Calculated properties

At the DFT-PBE level, HfRhSi (P-62m) shows a volume of 15.9 Å³ per atom. At the DFT-PBE level, Cu2TlInSe4 (I-4) shows a volume of 26.0 Å³ per atom. At the DFT-PBEsol level, Pt5Ir3Si8 (Pm) (at 4.5 GPa) shows a volume of 14.3 Å³ per atom. At the PET-OMAD-S (machine-learned potential) level, In2GeSiO7 (Cm) (-2% axial strain in the [100] direction) shows a volume of 12.4 Å³ per atom.